Task: estimate the DFT (r2SCAN) result for a two-dimensional crystal of Hf₃TiS₈ (under an in-plane biaxial strain of +2%).
Answer: ionization potential 6.74 eV